r2SCAN meta-GGA gives LaPtInO6 [P312, #149] a density of 7.019 g/cm³, a lattice constant a of 5.435 Å, a lattice constant c of 5.038 Å and a mean distance from the In site to its 6 nearest neighbours of 2.164 Å.